DFT results

r2SCAN run on SrPa₄O₁₀ (space group I4/mmm) finished: density of states at the Fermi energy = 0.34 per eV per atom
r2SCAN run on Y₂Mg₃Ag (space group Pmm2) finished: density of states at the Fermi energy = 0.85 per eV per atom
r2SCAN run on Ti₆Si₂B (space group P6̄2m) finished: density of states at the Fermi energy = 0.52 per eV per atom
r2SCAN run on Li₂Mg₂PdCuSn₂ (space group P4̄m2) finished: density of states at the Fermi energy = 0.20 per eV per atom
r2SCAN run on Ta₂NiP (space group P2₁/m) finished: density of states at the Fermi energy = 0.43 per eV per atom
r2SCAN run on Y₂Sn₃Sb (space group I4₁/amd) finished: density of states at the Fermi energy = 0.35 per eV per atom
r2SCAN run on Y3MgAu4 (space group R-3m) finished: density of states at the Fermi energy = 0.45 per eV per atom
r2SCAN run on Sc₃PTe₂ (space group C2/c) finished: density of states at the Fermi energy = 0.60 per eV per atom